Calculated properties

Calculations on Sc3Zn4Si2 (space group P-62m) with r²SCAN yield a bulk modulus of 102 GPa.

With r²SCAN, we obtain for Pb3ZrSn2O9 (space group Cm) (remark: doubtful) a mean electron effective mass of 0.39 m_e.